DFT results

At the PBEsol+DMFT level, mawsonite (SnFe2Cu6S8) (-1.5% biaxial strain in the (001) plane) (remark: not the ground state) shows a largest screened d-shell local moment in the paramagnetic phase of 2.769 Bohr magnetons and a largest equal-time local magnetic moment of any d shell of 2.960 Bohr magnetons.
At the PET-OMat-S (machine-learned potential) level, Li2GeSe3 (No. 44) shows a bulk modulus B0 of 28 GPa.
At the MS2 level, Cs4CrS4 (I-42m) shows a total magnetic moment per atom of 0.22 μB per atom.
At the PBEsol level, Hg2KF5 (No. 71) shows an average volume per atom of 15.4 Å³/atom.
At the r2SCAN level, Al5NPAs3 (No. 44) shows a calculated direct band gap of 1.398 eV.
According to r²SCAN0, B6O (R-3m) has a calculated direct band gap of 3.577 eV.
At the PBEsol level, FeZrLuGe2 (No. 12) shows a lowest ω_opt(Γ) (< 0 if imaginary) of 85.52 1/cm.
According to SevenNet-0 (machine-learned potential), BaAl2SnO6 (P4/mmm) has a bulk modulus B0 of 171 GPa.
According to PET-OMat-S (machine-learned potential), In2CuAg2 (No. 12) (remark: without LO-TO splitting) has a top zone-centre optical mode of 170 1/cm.
At the PET-MAD-S 1.6 (machine-learned potential) level, In6N3PAs2 (No. 156) (P3m1 order with 8% unlike pairs) shows an energy per atom referenced to the P3m1-ordered phase with 33% unlike pairs of -11.60 meV/atom.
According to r²SCAN-L, A15 RhCr3 (-0.5% biaxial strain in the (001) plane) has an electronic density of states near the Fermi level (within about 0.2 eV) of 1.636 states/eV per atom, an energy relative to the unstrained structure of 0.927 meV/atom and a mean biaxial stress (tension positive) of -2.459 GPa.
At the PBEsol level, NiMn4C2As (No. 187) (+0.8% biaxial strain in the (11-20) plane) shows a total magnetic moment per atom of 1.04 μB per atom.